Calculated properties

formula & symmetry & system & method & remark & result \\
\hline
monoclinic HfO2 & P21/c & Mn on Hf's site, net spin 3 μB at charge 0 and 4 μB at charge -1 & HISS & this method missed its lab check & acceptor level (0/-) above E$_{v}$ 2.10 eV; acceptor level (0/-) below E$_{c}$ 4.47 eV \\
beta-Si$_{3}$N$_{4}$ & - & silicon-on-nitrogen antisite defect neighboring a vacant nitrogen site, N sites: CN = 3 to Si, d$_{avg}$ = 1.73 Å, and CN = 3 to Si, d$_{avg}$ = 1.74 Å, M = 0 μB (q = +2), 1 μB (q = +1), metastable at q = +2 & HISS & this method missed its lab check & double donor level (2+/+) above E$_{v}$ 1.96 eV; double donor level (2+/+) below E$_{c}$ 4.66 eV \\
B-Ta$_{2}$O$_{5}$ & - & arsenic substituting for tantalum & DD-RSH-CAM & the carriers may be the host's own; a charge may not be stable & double donor level (2+/+) above E$_{v}$ 1.16 eV; double donor level (2+/+) below E$_{c}$ 4.50 eV \\
beta-Ga$_{2}$O$_{3}$ & C2/m & nitrogen at an interstitial site & G0W0@r2SCAN + r2SCAN relaxation energies & a lower state may be missing; the host's gap may be too narrow; not converged with the cell's size; not checked against measurements & acceptor level (0/-) above E$_{v}$ 3.82 eV \\
h-BN & P63/mmc & interstitial Ta & r2SCAN+rVV10 with HSE06 band edges & a lower state may be missing; spin-orbit coupling matters here, and is left out; less sure for a partly filled d or f shell; an unsure finite-size correction; the host's gap may be too narrow & double donor level (2+/+) above E$_{v}$ 2.00 eV; double donor level (2+/+) below E$_{c}$ 3.51 eV \\
Cr on Zr's site in free-standing monolayer 1T-ZrS2 & - & - & r2SCAN+rVV10 & depends on the cell's size; one charge is never the lowest in HSE06 (negative U); such values missed their lab check & donor level (+/0) above E$_{v}$ -0.02 eV; donor level (+/0) below E$_{c}$ 1.55 eV; ε(+1/0) vs. vacuum -6.82 eV \\
β-SiC & - & vacant silicon site, net magnetization 1 μB (q = +1), 0 μB (q = 0) & r2SCAN & the same atoms are lower as another defect; may be a broken-symmetry spin state; the spin is unsure; one charge would lose its carrier to a band; depends on the cell's size; this method missed its lab check & donor level (+/0) above E$_{v}$ -0.09 eV; donor level (+/0) below E$_{c}$ 1.82 eV \\
P adatom on free-standing monolayer 2H-MoSe$_{2}$ & - & - & HSE06 & the same atoms are lower as another defect; such values missed their lab check & donor level (+/0) above E$_{v}$ 0.39 eV; donor level (+/0) below E$_{c}$ 1.59 eV; ε(+1/0) vs. vacuum -5.33 eV; acceptor level (0/-) above E$_{v}$ 1.72 eV; acceptor level (0/-) below E$_{c}$ 0.26 eV; ε(0/-1) vs. vacuum -4.00 eV \\
a vacancy of Se beside a vacancy of Se across the layer in free-standing monolayer 1T-PtSe2 & - & - & r2SCAN+rVV10+SOC & such values missed their lab check & donor level (+/0) above E$_{v}$ 0.01 eV; donor level (+/0) below E$_{c}$ 1.38 eV; ε(+1/0) vs. vacuum -5.74 eV; acceptor level (0/-) above E$_{v}$ 1.12 eV; acceptor level (0/-) below E$_{c}$ 0.28 eV; ε(0/-1) vs. vacuum -4.63 eV \\
W on Si's site in free-standing monolayer WSi2N4 & - & - & rev-vdW-DF2 & such values missed their lab check & donor level (+/0) above E$_{v}$ 0.28 eV; donor level (+/0) below E$_{c}$ 1.80 eV; ε(+1/0) vs. vacuum -5.06 eV; acceptor level (0/-) above E$_{v}$ 1.83 eV; acceptor level (0/-) below E$_{c}$ 0.25 eV; ε(0/-1) vs. vacuum -3.51 eV \\
InGaZnO$_{4}$ & P2/m & silver substituting for gallium, no cation disorder, net spin moment per supercell 1 μB in charge state -1 and 0 μB in charge state -2 & HISS & this method missed its lab check & double acceptor level (-/2-) above E$_{v}$ 3.14 eV; double acceptor level (-/2-) below E$_{c}$ 0.90 eV \\
single-atom Se adsorbate on free-standing puckered GeSe monolayer & - & - & r2SCAN+rVV10+SOC & an unsure charge correction; such values missed their lab check & transition level (0/2-) above E$_{v}$ 1.43 eV; transition level (0/2-) below E$_{c}$ 0.14 eV; ε(0/-2) vs. vacuum -3.54 eV \\